At the r²SCANh level, CdHg2Se3 in Cc shows a calculated widest gap near the Fermi level of 0.388 eV and a calculated gap between filled and empty levels of 0.388 eV. According to DD-PBE0, the neutral Al vacancy (site 2 of 5) in Sc₂InAl₅N₈ in Pm (32-atom cell) (remark: doubtful: the moment doesn't fit the electron count, so bands are partly filled on this k-mesh) has a calculated widest gap near the Fermi level of 1.536 eV, a calculated gap between filled and empty levels of 0.000 eV, a net spin moment of the cell of 1.5 μB and a largest spin moment on one atom of 0.546 μB. At the DFT-LDA level, YAgS₂ in P4̄2₁m shows a calculated widest gap near the Fermi level of 1.131 eV and a calculated gap between filled and empty levels of 1.131 eV. According to HSE06 hybrid DFT, a neutral As-on-Ga antisite in GaAl₃As₃Sb in Pmm2 (32-atom cell) has a calculated widest gap near the Fermi level of 0.509 eV and a calculated gap between filled and empty levels of 0.509 eV. According to DFT-LDA, Y substituting for Ti in ilmenite-type nickel titanium trioxide (1 in 8) (remark: not the ground state) has a calculated widest gap near the Fermi level of 0.505 eV and a calculated gap between filled and empty levels of 0.000 eV. Experimentally, MgO (phase not stated) has a band gap of 7.8 eV (bulk value, approximate). At the DFT (PBEsol) level, magnesium monoxide in P3m1 shows a calculated widest gap near the Fermi level of 3.433 eV and a calculated gap between filled and empty levels of 3.433 eV. When MgTe (P63mc) is measured, the band gap is 3.49 eV (β, wurtzite, direct). According to B3LYP, wurtzite MgTe in P63mc has a calculated widest gap near the Fermi level of 3.804 eV and a calculated gap between filled and empty levels of 3.804 eV. According to DFT (PBEsol), a neutral Ga-on-P antisite (site 1 of 6) in Ga₇P₆As in R3m (42-atom cell) (remark: doubtful) has a calculated widest gap near the Fermi level of 0.585 eV. According to HSEsol, Mg substituting for Ni in NiRhF₆ in R3̄ (1 in 4) (remark: doubtful) has a calculated widest gap near the Fermi level of 1.840 eV. At the DD-RSH-CAM level, Pb substituting for Na (site 1 of 2) in weberite-type Na₂NiGaF₇ (1 in 8) (remark: not the ground state; doubtful: the moment doesn't fit the electron count, so bands are partly filled on this k-mesh) shows a calculated widest gap near the Fermi level of 8.394 eV, a calculated gap between filled and empty levels of 0.000 eV, a net spin moment of the cell of 8 μB and a largest spin moment on one atom of 1.888 μB. According to HSE06 hybrid DFT, NaLaS₂O₈ in P1̄ has a calculated widest gap near the Fermi level of 7.448 eV and a calculated gap between filled and empty levels of 7.448 eV. At the HSE12 level, Cs substituting for K in K₂H₂FeOF₅ in C2/c (1 in 8) shows a calculated widest gap near the Fermi level of 5.981 eV, a calculated gap between filled and empty levels of 5.981 eV, a net spin moment of the cell of 20 μB and a largest spin moment on one atom of 4.285 μB.